Crystal & Space group & Functional & Electron effective mass [m_0] & experimental value \\
\hline
Ra₂AcTaO₆ & C2/m, no. 12 & r²SCAN & 0.71 & - \\
Sc₂PaIO₈ & Cmmm, no. 65 & r²SCAN & 1.20 & - \\
NaAuNpTe₃ & Cmcm, no. 63 & r2SCAN+rVV10 & 2.70 & - \\
K2ZnGe2O6 & C2221 & r²SCAN & 0.43 & - \\
CuScTeO6 & P42nm & r²SCAN & 11.00 & - \\
TlSrBr3 & P21/m & r2SCAN+rVV10 & 0.60 & - \\
LaInPO & R3̄m, no. 166 & r²SCAN & 1.70 & - \\
LiCa₃P₂H & Pnma, no. 62 & r²SCAN & 1.20 & - \\
Sr2InIO6 & C2/m & r²SCAN & 0.40 & - \\
K8(H6TeO6)(P8O24)·2H2O & P-1 & r²SCAN & 3.10 & - \\
GaP & P42/mnm & r²SCAN & 0.28 & GaP (F-43m): electron mass = 0.25 m_e (n-type, cyclotron mass, B along [100], pulsed-field cyclotron resonance) \\
TaClF8 & Pcca & r2SCAN+rVV10 & 8.40 & - \\
C₂₄H₂₈B₂CaN₁₆O₂ & P1̄, no. 2 & r2SCAN+rVV10 & 5.70 & - \\
Ba₃GdLuS₆ & R3̄c, no. 167 & r2SCAN+rVV10 & 0.97 & - \\
HgAl₂Cl₈ & C2/c, no. 15 & r2SCAN+rVV10 & 1.30 & - \\
MgAgAs-type ErPtSb & - & r²SCAN & 0.06 & - \\